Simulation summary

Nb7Ta4 [P-1, no. 2], -1.5% biaxial strain in (001), no Poisson relaxation / r2SCAN / mean nearest-neighbour (NN) spacing 2.808 angstrom / shortest bond length from Nb to its first coordination sphere 2.792 angstrom / largest Nb–ligand distance in the first coordination shell 2.872 angstrom
Ni7Pd5 [Cmmm, no. 65], constrained to the Co5Ni7 lattice / r2SCAN / mean nearest-neighbour (NN) spacing 2.365 angstrom / average distance from the Pd site to its 12 nearest neighbors 2.493 angstrom
In3GaN3Sb [P3m1], +1.5% uniaxial strain along [0001], other dimensions held / r²SCAN+rVV10 / mean nearest-neighbour (NN) spacing 2.165 angstrom / shortest bond length from N to its first coordination sphere 1.925 angstrom / largest N–ligand distance in the first coordination shell 2.214 angstrom
Co2Fe7 [P-3m1, no. 164], +1.5% biaxial strain in (0001), no Poisson relaxation / PBEsol / mean nearest-neighbour (NN) spacing 2.414 angstrom / shortest bond length from Co to its first coordination sphere 2.409 angstrom / largest Co–ligand distance in the first coordination shell 2.459 angstrom
W4Nb2TaNi [C2/m, no. 12], constrained to the TiTaNb2W4 lattice / r2SCAN / mean nearest-neighbour (NN) spacing 2.775 angstrom / average distance from the Ni site to its 8 nearest neighbors 2.785 angstrom
Mg4RhPd2Ag [R-3m], +3% biaxial strain in the (0001) plane, other dimensions held / r2SCAN / mean nearest-neighbour (NN) spacing 2.692 angstrom / shortest bond length from Ag to its first coordination sphere 2.839 angstrom / largest Ag–ligand distance in the first coordination shell 3.209 angstrom
Nb3Cu [Cmmm], on the lattice of V3Cu / r2SCAN / mean nearest-neighbour (NN) spacing 2.485 angstrom / average distance from the Nb site to its 14 nearest neighbors 2.749 angstrom
PtO2F [C2221, no. 20] / PBEsol / mean nearest-neighbour (NN) spacing 1.659 angstrom / average distance from the Pt site to its 4 nearest neighbors 1.979 angstrom